DFT results

| Compound | Space group | Functional | Result |
|---|---|---|---|
| intermetallic Li3Pd2Sn | Fddd | r2SCAN | PDOS(EF) of palladium 4d orbitals per eV per atom of Pd 0.18; PDOS(EF) of tin 5s orbitals per eV per atom of Sn 0.076; PDOS(EF) of tin 5p orbitals per eV per atom of Sn 0.40 |
| intermetallic CaIr2In5 | Immm | r2SCAN | atomic volume 22.6 Å³ per atom |